First-principles data

With GGA-PBEsol, we obtain for the band of the symmetric C-H stretch of CH3 bonded to In (2 modes per cell) at the reacting site after the step O-SiMe3* + InMe3 → O-InMe2* + SiMe4 (earlier: SiMe3(NMe2) binds at O-H and loses NMe2 as HNMe2) on α-cristobalite SiO2(101) surface with 4.9 single silanol groups per nm² (1.6 nm² supercell) (remark: such values missed their lab check in r2SCAN+rVV10; another conformer than in r2SCAN+rVV10; the product may have lower forms) a harmonic vibrational frequency (intensity-weighted average) of 2967 cm-1.